amorphous Al2O3-SiO2-La2O3 (40.4 mol% Al2O3 and 6.6 mol% La2O3, balance SiO2); a learned potential; density (d): 2.986 g/cm^3; total atomic number density: 74.92 atoms/nm³; mean cation coordination number: 4.472
amorphous Sb33Te34Se33; r2SCAN+rVV10 (remark: a learned potential made the glass); mass per unit volume: 5.569 g/cm^3; Young's modulus of elasticity: 21.9 GPa; CN_avg: 2.54; bond length averaged over all bonds: 2.758 Å; energy of formation ΔE_f: -0.0809 eV per atom
amorphous Sb0.5Se0.25S0.25; r2SCAN+rVV10 (remark: a learned potential made the glass); mass per unit volume: 4.968 g/cm^3; Young's modulus of elasticity: 21.9 GPa; CN_avg: 2.63; bond length averaged over all bonds: 2.640 Å; energy of formation ΔE_f: -0.134 eV per atom
amorphous Ta78Ti13Zr9 oxide; r2SCAN+rVV10 (remark: a learned potential made the glass); mass per unit volume: 7.030 g/cm^3; Young's modulus of elasticity: 92.8 GPa; mean cation coordination number: 5.70; bond length averaged over all bonds: 1.968 Å; energy of formation ΔE_f: -3.10 eV per atom
amorphous Sn0.42In0.29Zn0.29O1.565; r2SCAN+rVV10 (remark: a learned potential made the glass); mass per unit volume: 6.488 g/cm^3; Young's modulus of elasticity: 115 GPa; mean cation coordination number: 5.39; bond length averaged over all bonds: 2.077 Å; energy of formation ΔE_f: -1.73 eV per atom
amorphous Ta51Ti40Si9 oxide; r2SCAN+rVV10 (remark: a learned potential made the glass); mass per unit volume: 5.683 g/cm^3; Young's modulus of elasticity: 80.3 GPa; mean cation coordination number: 5.28; bond length averaged over all bonds: 1.910 Å; energy of formation ΔE_f: -3.10 eV per atom
amorphous Hf63Y23Al14 oxide; r2SCAN+rVV10 (remark: a learned potential made the glass); mass per unit volume: 7.910 g/cm^3; Young's modulus of elasticity: 146 GPa; mean cation coordination number: 6.23; bond length averaged over all bonds: 2.131 Å; energy of formation ΔE_f: -3.70 eV per atom
amorphous In0.92Zn0.08O1.46; r2SCAN+rVV10 (remark: a learned potential made the glass); mass per unit volume: 6.783 g/cm^3; Young's modulus of elasticity: 104 GPa; mean cation coordination number: 5.44; bond length averaged over all bonds: 2.150 Å; energy of formation ΔE_f: -1.75 eV per atom
amorphous Ga29Se71; r2SCAN+rVV10 (remark: a learned potential made the glass); mass per unit volume: 4.576 g/cm^3; Young's modulus of elasticity: 24.7 GPa; CN_avg: 2.86; bond length averaged over all bonds: 2.422 Å; energy of formation ΔE_f: -0.392 eV per atom
amorphous Ge23In12S65; r2SCAN+rVV10 (remark: a learned potential made the glass); mass per unit volume: 3.249 g/cm^3; Young's modulus of elasticity: 22.9 GPa; CN_avg: 2.88; bond length averaged over all bonds: 2.340 Å; energy of formation ΔE_f: -0.375 eV per atom
amorphous Zr0.84W0.16O2.16; r2SCAN+rVV10 (remark: a learned potential made the glass); mass per unit volume: 5.706 g/cm^3; Young's modulus of elasticity: 118 GPa; mean cation coordination number: 6.31; bond length averaged over all bonds: 2.090 Å; energy of formation ΔE_f: -3.38 eV per atom
amorphous B2O3-SiO2-MgO-Al2O3 (34.4 mol% MgO, 19.7 mol% B2O3 and 7.6 mol% Al2O3, balance SiO2); r2SCAN+rVV10 (remark: a learned potential made the glass); mass per unit volume: 2.529 g/cm^3; Young's modulus of elasticity: 77.4 GPa; mean cation coordination number: 3.98; bond length averaged over all bonds: 1.716 Å; energy of formation ΔE_f: -2.87 eV per atom